r²SCAN+U+rVV10 gives CaAg2MnBr6 in R-3 an electrons per atom (filled shells, Ag 4d) of 9.9, a band centre from the valence band top (filled shells, Ag 4d) of -1.95 eV, an electrons per atom (filled shells, Mn 3d) of 5.2, a band centre from the valence band top (filled shells, Mn 3d) of -3.58 eV, an electrons per atom (filled shells, Br 4p) of 5.6 and a band centre from the valence band top (filled shells, Br 4p) of -2.32 eV.

DFT (r2SCAN) predicts that Ga3La10Sb3 in P-62m, #189 has a states at the Fermi level of 0.85 per eV per atom.